Simulation summary

Er on In's site in bixbyite In2O3 [Ia-3] (C2-symmetric In site, neutral) was studied in GGA-PBEsol, where its Er–O distance to the 2 nearest O neighbors equals 2.18 Å, its Er–O bond-stretching force constant (2 nearest O neighbours) equals 5.7 eV/Å², its distance from Er to each of its 3rd to 4th closest O neighbors equals 2.22 Å, its k_stretch(Er–O) for the 3rd–4th nearest O equals 5.0 eV/Å², its Er–O distance (5th to 6th nearest O atoms) equals 2.28 Å and its radial spring constant between erbium and the 5th to 6th closest oxygen atoms equals 3.4 eV/Å².